DFT results

crystal & symmetry & case & method & remark & result \\
\hline
AsGa$_2$AlN$_4$ & Pm & - & PBE & - & D$_{calc}$ 5.011 g/cc; nearest-neighbor distance averaged over all atoms 1.935 Å; lattice parameter a 5.505 Å; b lattice parameter 3.180 Å; lattice parameter c 5.645 Å; conventional unit cell angle β 94.25 deg \\
Ti2NI & P-6m2 & - & PET-OMAD-S (machine-learned potential) & - & elastic stiffness coefficient c$_{44}$ 56.41 GPa; Poisson's ratio from the Hill-averaged bulk and shear moduli 0.234; longitudinal sound speed in the polycrystalline material 6.027 km s⁻¹; transverse acoustic velocity v$_T$ in polycrystalline form 3.551 km s⁻¹; θ$_D$ from the mean sound velocity 475.6 K \\
PbCdS2 & Cm & -0.75% uniaxial strain along [001] & PBE & - & lattice parameter a 21.14 Å; b lattice parameter 4.080 Å; lattice parameter c 6.995 Å; D$_{calc}$ 6.712 g/cc; nearest-neighbor distance averaged over all atoms 2.802 Å; shortest Pb nearest-neighbour distance 2.910 Å \\
CdHgSSe & P3m1 & +1.5% uniaxial strain along [11-20], other dimensions held & PBE & without LO-TO splitting & highest Γ-point phonon frequency 227 cm^-1 \\